Simulation summary

formula & symmetry & method & bulk modulus [GPa] \\
\hline
WMnB & P4/m, #83 & r²SCAN & 162 \\